First-principles data

## rhombohedral Sc2RhZn3 (space group R-3m)
DFT (r2SCAN) results
e-ph resistivity at room temperature (I ∥ ab): 36.34 μΩ cm
ρ_ph(300 K) along c: 46.63 μΩ cm
total EPC strength λ: 0.694
electronic MFP λ_e (T = 300 K): 2.891 nm

## ZrTaAlC (space group P-6m2)
HSEsol results
calculated band-gap energy: 0.00 eV

## tetragonal LaNiGe2Si (space group I4mm)
DFT (PBEsol) results
cell volume per atom: 17.7 Å^3/atom

## tetragonal InGa2PSb2 (space group I-4m2)
r2SCAN+D3(BJ) results
remark: doubtful: it includes the strain energy of another functional's geometry
formation enthalpy: -0.21 eV per atom

## orthorhombic V3C4 (space group Immm)
PBEsol+DMFT results
max. long-lived d moment (PM state): 0.271 Bohr magnetons
instantaneous d-shell moment (maximum over sites): 1.804 Bohr magnetons
QP mass enhancement: 1.314

## orthorhombic BiN2F5 (space group Immm), applied [010]–[100] shear of +3.6%
HSE06+D3(BJ) results
calculated band-gap energy: 4.68 eV

## hexagonal TiVB4 (space group P6/mmm)
DFT (r2SCAN) results
cell volume per atom: 8.1 Å^3/atom

## tetragonal SrYSi4 (space group I-4m2)
PET-OMat-S (machine-learned potential) results
min. optical phonon freq. at Γ (imag. as negative): 96.53 cm-1